- monoclinic Ge2In2O7, +1.5% shear strain between [001] and [010]: r²SCAN-L mean electron mass 0.25 m_e
- NiAg (space group Pmma): DFT-PBEsol density of states within about 0.2 eV of the Fermi level 1.395 states/eV per atom, mean Fermi velocity 2.083 10⁵ m/s, spin polarisation near the Fermi level -52.84 %, shear modulus (Hill average) 39.86 GPa, Young's modulus (Hill average) 110.3 GPa, largest spin moment on one atom 0.269 μB
- InAlAs2 (space group P3m1), -3% biaxial strain in the (11-20) plane: PET-OMAD-S (machine-learned potential) volume 25 Å³/atom
- AgCoLa2 (space group P2/m): DFT (r2SCAN) density 7.576 g/cm³, mean distance to the nearest neighbour 2.897 Å, lattice constant a 3.649 Å, lattice constant b 3.575 Å, lattice constant c 7.532 Å, β of the conventional cell 97.43 °
- LaNbO6Sr2 (space group C2/m): SevenNet-l3i5+D3(BJ) (machine-learned potential) shear modulus (Hill average) 47.11 GPa, Young's modulus (Hill average) 125.5 GPa, Poisson's ratio (Hill average) 0.332, longitudinal speed of sound in a polycrystal 5.858 km/s, transverse speed of sound in a polycrystal 2.935 km/s, elastic Debye temperature 395.1 K
- Rb2Ag2HfO4 (space group C222): revTPSS theoretical band gap 0.7 eV
- ordered Zn0.5Hg0.5S0.25Te0.75 (space group P3m1): DFT-PBEsol lowest optical phonon at the zone centre (negative if imaginary) 16.49 cm⁻¹
- calcite-type BInO3, +2% uniaxial strain along [1-100], other dimensions held: HSE06@PBE theoretical smallest direct gap 4.854 eV
- Ag2CdSnTe4 (space group I-42m), -2% uniaxial strain along [001]: DFT-PBEsol volume 33 Å³/atom
- CsPrS2 (space group R-3m): PBEsol+U (remark: doubtful: the smearing may have much effect on the result) net moment 0.5 μB/atom
- T-NbO4Y: mBJ theoretical smallest direct gap 4.788 eV; vs experimental value: NbO4Y (C2/c): optical gap = 4.4 eV (luminescence excitation spectrum)
- PbYZn (space group P6_3/mmc), -2.25% biaxial strain in the (11-20) plane: WC density of states within about 0.4 eV of the Fermi level 0.202 states/eV per atom